Calculated properties

Compound & Case & Functional & Remark & Result \\
\hline
chlorine-on-oxygen substitutional defect in InGaZnO₄ (amorphous, low density, 5.53 g/cm³) & at an O site originally bonded to Ga at 1.86 Å, Zn at 1.94 Å, In at 2.32 Å, In at 2.40 Å, Fermi level at the conduction band minimum, against ½Cl2 and ½O2 & r²SCAN & a learned potential made the glass; not checked against measurements; one site in one model; a lower form of another sort isn't counted & E_form, charge state +1 1.71 eV \\
SiH₂Cl adsorbed on the Si/Ti termination of Ti₅Si₃(0001) & - & optB88-vdW//rev-vdW-DF2 & the same calculation in rev-vdW-DF2 missed its lab check; the program warned about an electronic state & formation energy referenced to gas-phase SiH₄, HCl and H₂ -3.06 eV \\
Cl on O's site in amorphous In-Zn oxide (In:Zn = 5:1) & at an O site originally bonded to In at 2.04 Å, In at 2.11 Å, In at 2.15 Å, Fermi level at the conduction band minimum, against ½Cl2 and ½O2 & DD-PBE0 & a learned potential made the glass; not checked against measurements; one site in one model & E_form, charge state +1 1.05 eV \\
MoHBr₃* on Mo(110) & - & r2SCAN+rVV10//rev-vdW-DF2 & the same calculation in rev-vdW-DF2 missed its lab check; some starts fell apart, so it may be short-lived & E_form (ref. Mo(s), HBr(g), H₂(g)) -6.42 eV \\
O-O dimer formed by self-trapped holes (peroxide, defect charge +2) in a-Ga₂O₃ & on atoms within a few Å of an O site at the top of the valence band, originally bonded to Ga at 1.76 Å, Ga at 1.83 Å, Fermi level at the conduction band minimum, against the perfect film & r²SCAN & a learned potential made the glass; not checked against measurements, and a related check on crystals missed; one site in one model & E_form, charge state +2 3.97 eV \\
C2* on Ru(101̄5) & - & optB88-vdW//rev-vdW-DF2 & the same calculation in rev-vdW-DF2 missed its lab check & formation energy relative to CH₄(g) and H₂(g) 2.05 eV \\
substitutional N at the O site in a-InGaZnO with In:Ga:Zn = 1:3:2 & at an O site originally bonded to Ga at 1.87 Å, In at 2.07 Å, In at 2.07 Å, Fermi level at the conduction band minimum, against ½N2 and ½O2 & DD-PBE0 & a learned potential made the glass; not checked against measurements, and a related check on crystals missed; one site in one model & E_form, charge state +1 7.14 eV; E_form, charge state -1 3.59 eV \\
SiBrCl₂ on the Si-terminated C49-TiSi₂(021) surface (a < c < b) & - & r2SCAN+rVV10//rev-vdW-DF2 & the same calculation in rev-vdW-DF2 missed its lab check; some starts fell apart, so it may be short-lived & E_form using HCl, SiH₄, HBr and H₂ gases as references -3.38 eV \\
CH₂CHCHCH(ads) on Si-terminated MoSi₂(112), tetragonal phase & - & r2SCAN+rVV10//rev-vdW-DF2 & the same calculation in rev-vdW-DF2 missed its lab check & formation energy relative to CH₄(g) and H₂(g) 3.68 eV \\
nitrogen vacancy (V_N) in the vicinity of the Si₄O₅N₂/Si(001) interface & 3.7 Å into the amorphous Si4O5N2 from interface 2, at a site bonded to 3 Si, Fermi level at the VBM of Si, against N2 molecules & HSE06 & one site in one model; the defect moves or rebonds away from this site; not checked against measurements & E_form(q = +1) 3.15 eV \\
CCCCC adsorbed on the Al/Co termination of CoAl(110) & - & optB88-vdW//rev-vdW-DF2 & the same calculation in rev-vdW-DF2 missed its lab check & formation energy relative to CH₄(g) and H₂(g) 8.39 eV \\
F on O's site in amorphous In-Ga-Zn oxide (In:Ga:Zn = 2:1:3) & at an O site originally bonded to Zn at 1.88 Å, Zn at 1.92 Å, In at 2.04 Å, Fermi level at the conduction band minimum, against ½F2 and ½O2 & HSE06 & a learned potential made the glass; not checked against measurements; one site in one model & E_form, charge state +1 -1.08 eV; E_form, charge state -1 0.40 eV \\
V_O near the a-Al₂O₃/bixbyite-In₂O₃(001) interface & 5.2 Å into the amorphous Al2O3 from interface 1, at a site bonded to 3 Al, Fermi level at the VBM of bixbyite In2O3, against O2 molecules & HISS & one site in one model; not checked against measurements & E_form(q = 0) 7.31 eV \\
O vacancy near the interface of the (001) face of monoclinic HfO₂ on amorphous SiO₂ & 1.9 Å into the amorphous SiO2 from interface 2, at a site bonded to 2 Si, Fermi level at the VBM of monoclinic HfO2, against O2 molecules & r²SCAN & one site in one model; not checked against measurements & E_form(q = +1) 4.89 eV; E_form(q = 0) 5.32 eV \\
oxygen vacancy near the a-Al₂O₃/a-InGaZn₄O₇ interface & 0.2 Å into the amorphous Al2O3 from interface 1, at a site bonded to 1 Al + 1 Ga + 2 Zn, Fermi level at the VBM of amorphous InGaZn4O7, against O2 molecules & r²SCAN & one site in one model; not converged with the cell's size; not checked against measurements & E_form(q = 0) 4.83 eV \\
Ir(C₂H₄) on CO-precovered Ir(111) (3.9 CO/nm²) & 1.03 nm² cell & r2SCAN+rVV10//rev-vdW-DF2 & the same calculation in rev-vdW-DF2 missed its lab check on clean surfaces & E_form (ref. Ir(s), CH₄(g), H₂(g)) 2.42 eV; ΔE_ads relative to the clean surface (positive = weaker adsorption) 0.22 eV \\